| Compound | Method | Remark | Calculated Tauc bandgap E_g [eV] | Refractive index at 633 nm |
|---|---|---|---|---|
| glassy Si₀.₈₁Al₀.₁₂Zr₀.₀₇O₀.₄₉₆N₀.₉₆₃ | r2SCAN with HSE06's shift | a learned potential made the glass | 3.52 | 1.944 |